Within RPBE//rev-vdW-DF2, the C2H4/RhAl(110) adsorption system (Al/Rh-terminated, 4.0 Al(CH3)/nm² preadsorbed) (lateral cell area: 1.01 nm²) (remark: the same calculation in rev-vdW-DF2 missed its lab check on clean surfaces; the layer rearranges into a lower form than its reference) is found to have an adsorption energy (negative values indicate binding) of -0.18 eV and a coverage-induced change in adsorption energy from the clean surface (positive if weaker) of 0.28 eV.
initially bare GaN(10-10), after replacing 1.0 N per nm² by 3 F each (0.99 nm² cell) was studied in r2SCAN+rVV10, where its change in the vacuum level from the unmodified surface, with potentials aligned deep in the slab equals 1.27 eV.
A gold-on-indium substitution (AuIn) in zincblende indium arsenide [No. 216] (defect conc. 1E20/cm³, zero charge, 2 unpaired e⁻) was studied in r2SCAN + T-matrix and Boltzmann transport (remark: this method missed its lab check; leaves out scattering by the defect's spin or reorientation; the host's gap nearly or wholly closes in this functional; sensitive to a small gap between the defect's levels), where its loss of lattice thermal conductivity (LTC) at room temperature equals 62 % and its 300 K thermal resistivity rise due to defects equals 68 m K/kW.
Within r2SCAN+rVV10, the reaction La-O + H2 → La-H + H-O of one molecule with one La-O bond in amorphous La2Si2O7 (at one 2.36 Å bond picked for a low transition state and for a low product, with the attacked La bonded to 7 O, and the leaving O to 3 La at angles of 109° and 110° to the bond, at the transition state) (remark: a learned potential made the glass; the attacked bond doesn't fully break) is found to have a Bader charge on La at the site of attack of 2.18 e, a leaving O Bader charge of -1.29 e, a Bader charge of the molecule's attacking hydrogen of -0.45 e and a net Bader charge on the transferring H of 0.35 e.
the gas-phase ion-pair formation e⁻ + GeMe2(iPr) → GeMe2⁻ + iPr⁺ + e⁻ was studied in CCSD(T)//ωB97X-D3(BJ) (remark: not checked against measurements), where its thermodynamic energy threshold E_thr at 0 K equals 8.71 eV.
the intermediate in the aqueous cleavage of the Si-Si bond of Si(OH)2-Si on an edge of a ten-atom cage cut from silicon and capped with H, as on a (100) face (a cluster model of silicon) by acid hydrolysis with H3O⁺ (3 further explicit waters, etchant at 1 mol/L, direct path with no adduct; at this point: with the bond broken and a new group on the center) was studied in B3LYP-D4/C-PCM, where its Si–Si distance to the leaving group equals 4.069 Å.
A C atom (in CH3; bonded to 3 H, and to Au of the surface) of the adsorbed product of the step AlMe3 → AlMe2* + Me* on Au(111) (clean surface) (surface coverage 0.86 nm⁻²) was studied in r2SCAN ΔSCF on r2SCAN+rVV10 geometries (remark: its lab check passed, but had no case like this; the real surface's full reconstruction is left out; the product may have lower forms), where its C 1s core-level binding energy (CLBE, Fermi-level reference, aligned to one measured peak) equals 282.78 eV.
Within r2SCAN on HSE06 geometries, a strontium-on-hafnium substitution neighboring a carbon-on-oxygen substitution (SrHf–CO) in HfZrO4 (HZO) [No. 7] (polar orthorhombic phase, Hf and Zr in alternate (001) planes, charge +1, spin 1/2, on the O site with 2 Hf and 2 Zr at a mean 2.19 Å, about C1 symmetry, nucleus: Sr with 7 O at 2.26 to 3.08 Å, part of the defect, 3.13 Å from the atom with the most spin) (remark: this charge is never the stable one; the isotropic part lacks core polarization) is found to have an isotropic HFC of ⁸⁷Sr of 1.03 MHz and a ⁸⁷Sr anisotropic hyperfine coupling b (A∥ = a + 2b) of -0.08 MHz.